Simulation summary

Task: estimate the MACE-MPA-0 (machine-learned potential) result for RbBaSrO6Br (space group R3m).
Answer: atomic volume 18.0 Å³ per atom